DFT results

Crystal  Space group  System  Functional  Remark  Result
CaY₃Pt₈  P3m1  Ir substituting for Pt (site 2 of 4), substitution level 1/24  r2SCAN+rVV10  -  density of states N(E) averaged over approximately EF ± 0.4 eV 0.594 states/eV per atom
GeSb₄Se₇  P3̄m1  S substituting for Se (site 1 of 4), substitution level 1/21  HSEsol  -  calculated maximum bandgap in the neighbourhood of the Fermi energy 0.346 eV; calculated energy of the lowest unoccupied state relative to the highest occupied state 0.346 eV
IrBiSe  P2₁/c  (010) surface, 9.5 Å thick layer  PET-MAD-S 1.6 (machine-learned potential)  -  γ_surf 0.98 J m-2
BaZnP2O7  P-1  Lu substituting for Ba, 1 in 4  DFT (PBEsol)  doubtful: the cell isn't fully relaxed  total spin moment ms of the cell 1 Bohr magnetons; maximum local spin moment 0.103 Bohr magnetons